Task: estimate the HISS result for interstitial oxygen near the interface between amorphous HfO$_{2}$ and the underlying amorphous In$_{2}$O$_{3}$ (0.3 Å into the amorphous HfO2 from interface 2, bonded to 1 Hf + 2 O at charge +2, bonded to 3 Hf at charge -2) (remark: one site in one model; a metastable level in HSE06; includes a wider rearrangement of the stack; not converged with the cell's size; its depth differs with its charge; the same calculation in HSE06 missed its lab check).
Answer: (-1/-2) charge transition level above the VBM of amorphous In$_{2}$O$_{3}$ 1.81 eV